Simulation summary

Crystal	Case	Method	Remark	Result
amorphous indium gallium oxide with an atomic In:Ga ratio of 1:2	O atom (bonded to 3 Ga at 1.83 to 1.95 Å), pristine, quenched model 1	LAK on r²SCAN geometries	such values missed their lab check; a learned potential made the glass	quadrupole coupling C_Q of ¹⁷O 4.07 MHz
Al(CH₃)₂I/Mo(321) adsorption system	-	RPBE//rev-vdW-DF2	the same calculation in rev-vdW-DF2 missed its lab check; some starts fell apart, so it may be short-lived	adsorption energy (negative if bound) -1.72 eV; formation energy (against Al(s), CH4(g), HI(g) and H2(g)) -1.38 eV
single hydrogen atom at an oxygen vacancy site in amorphous In-Ga-Zn oxide, cation ratio In:Ga:Zn = 1:1:2	averaged over 3 sites with In1Zn2 surroundings	DFT-HSE06	a learned potential made the glass; not checked against measurements; the RPA puts such levels lower in energy; some of its traps are shallow in r2SCAN, and may ionise in a larger cell	transition level below conduction band (+1/-1) -0.37 eV; transition level below conduction band (+1/-1, after any downhill hop at each charge) -0.42 eV
surface reaction TiCl* → Ti* + Cl* on the N/Ti-terminated TiN(100) surface	-	rev-vdW-DF2	this method missed its lab check	activation barrier from the adsorbed reactant 1.15 eV